HISS run on hafnium nitride in P6₃/mmc, -2.25% uniaxial strain along [0001] (remark: doubtful) finished: mean Fermi speed = 8.860 10⁵ m/s
HSE06 run on TaZnGa₂ in P4/mmm, on the lattice of TaZnAl2 (remark: doubtful) finished: mean Fermi speed = 6.504 10⁵ m/s